First-principles data

Formula, System, Functional, Remark, ¹⁷O quadrupolar coupling constant C_Q [MHz]
amorphous InGaZnO4 generated with a cooling rate of 270 K/ps, "O atom (bonded to 3 In; 3.07 Å from the defect) at an O vacancy (charge +2; the missing O was bonded to 1 In, 1 Ga and 2 Zn; nearest metals In at 2.2 Å, Ga at 2.4 Å, Zn at 2.4 Å, Zn at 2.5 Å and In at 3.6 Å)", HSE06 on r2SCAN geometries, such values missed their lab check; a learned potential made the glass, 5.07